Simulation summary

We ran r2SCAN on Bi2ZnPdO6 (space group R3) and found that its DOS effective mass md* of the conduction band is 1.5 m_e, its Nc at room temperature is 4.5e+19 cm^-3, its splitting between the lowest and second-lowest conduction bands is 1.30 eV, its effective mass of a hole (m*h) is 2.4 m_e, its m*_DOS,h is 3.5 m_e and its effective valence band density of states (300 K) is 1.6e+20 cm^-3.
When CaZnMnF6 (space group P-31c) is calculated with r2SCAN+U, the DOS effective mass md* of the conduction band is 0.54 m_e, the Nc at room temperature is 9.9e+18 cm^-3, the energy offset of the next same-spin conduction band is 1.71 eV, the effective mass of a hole (m*h) is 31 m_e, the m*_DOS,h is 31 m_e and the effective valence band density of states (300 K) is 4.4e+21 cm^-3.
When Li2CuNbS4 (space group Pmn21) is calculated with r2SCAN, the DOS effective mass md* of the conduction band is 3.9 m_e, the Nc at room temperature is 1.9e+20 cm^-3, the splitting between the lowest and second-lowest conduction bands is 0.00 eV, the effective mass of a hole (m*h) is 5.7 m_e, the m*_DOS,h is 12 m_e and the effective valence band density of states (300 K) is 1.1e+21 cm^-3.
We ran r2SCAN+rVV10 on K2NaInAs2 (space group Ibam) and found that its DOS effective mass md* of the conduction band is 0.15 m_e, its Nc at room temperature is 1.5e+18 cm^-3, its splitting between the lowest and second-lowest conduction bands is 0.61 eV, its effective mass of a hole (m*h) is 1.2 m_e, its m*_DOS,h is 2.7 m_e and its effective valence band density of states (300 K) is 1.1e+20 cm^-3.
We ran r2SCAN on ErAcO3 (space group Pnma) and found that its DOS effective mass md* of the conduction band is 0.36 m_e, its Nc at room temperature is 5.3e+18 cm^-3, its splitting between the lowest and second-lowest conduction bands is 0.28 eV, its effective mass of a hole (m*h) is 3.3 m_e, its m*_DOS,h is 6.9 m_e and its effective valence band density of states (300 K) is 4.6e+20 cm^-3.
When K4Pu3SbS8 (space group R-3m) is calculated with r2SCAN+rVV10, the DOS effective mass md* of the conduction band is 15 m_e, the Nc at room temperature is 1.5e+21 cm^-3, the energy offset of the next same-spin conduction band is 0.00 eV, the separation between the spin-up and spin-down conduction band minima is 0.57 eV, the m*_DOS,h is 21 m_e and the effective valence band density of states (300 K) is 2.5e+21 cm^-3.
When RbK2NpS4 (space group P2/m) is calculated with r2SCAN+rVV10, the DOS effective mass md* of the conduction band is 9.0 m_e, the Nc at room temperature is 6.8e+20 cm^-3, the energy offset of the next same-spin conduction band is 0.00 eV, the effective mass of a hole (m*h) is 3.8 m_e, the m*_DOS,h is 5.6 m_e and the effective valence band density of states (300 K) is 3.3e+20 cm^-3.
We ran r2SCAN on SrSbO3 (space group P21/c) and found that its DOS effective mass md* of the conduction band is 0.41 m_e, its Nc at room temperature is 6.5e+18 cm^-3, its splitting between the lowest and second-lowest conduction bands is 0.06 eV, its effective mass of a hole (m*h) is 1.0 m_e, its m*_DOS,h is 4.5 m_e and its effective valence band density of states (300 K) is 2.4e+20 cm^-3.